Computed values

PBEsol run on Cu (Fm-3m, No. 225), magnesium as a solute on the (100) face, stepped (9 -1 1) surface without reconstruction, 11.4 Å terraces, step edges parallel to [011] and decorated with Mg adatoms 7.6 Å apart finished: vertical distance above the unrelaxed step edge = 0.17 Å, lateral distance from the unrelaxed step edge (positive towards the lower terrace) = 2.51 Å, nearest Mg–Cu separation = 2.60 Å